Q: What does ωB97X-D3(BJ) give for the gas-phase abstraction reaction of GeCl4 with GeH3 to give GeCl3 and GeH3Cl?
A: The distance between the Ge and Cl atoms of the reacting bond in the first reactant is 2.11 Å, the Mayer bond order (MBO) of the reactive Ge–Cl bond in the first reactant is 1.12 and the Ge Hirshfeld charge (first reactant) is 0.42 e.

Task: estimate the ωB97X-D3(BJ) result for the transition state of the gas-phase ligand exchange RuCl4 + GeH4 → RuHCl3 + GeH3Cl (singlet path) (remark: spin-contaminated).
Answer: Ge-Cl distance (forming bond) 2.86 Å and Ge–Cl Mayer bond order (forming bond) 0.16